crystal	system	functional	remark	ΔBE (Zr 3d, same atom, with defect minus without) [eV]
amorphous ZrO2 on amorphous Al2O3	Zr atom (bonded to 6 O at 2.01 to 2.18 Å; 2.7 Å from the defect's centre; 3.0 Å into the amorphous ZrO2 from the interface) at interstitial H (charge +1; 4.1 Å into the amorphous ZrO2 from the interface) in a stack	HSE06 ΔSCF	atoms' shifts narrowly missed their lab check; one small model of the interface	0.37